Calculated properties

Q: What does r2SCAN on HSE06 geometries give for a defect pair of Mg replacing Al and Ga replacing Al (Mg(Al)–Ga(Al)) in w-AlN (charge 0, spin 1/2, about Cs symmetry, nucleus: Al with 4 N at 1.87 to 1.90 Å, 1.9 Å from the atom with the most spin, mean of 2 alike) (remark: the isotropic part lacks core polarization)?
A: The ²⁷Al Fermi contact coupling A_iso is -22.6 MHz and the ²⁷Al anisotropic hyperfine constant b (A∥ = a + 2b) is 0.67 MHz.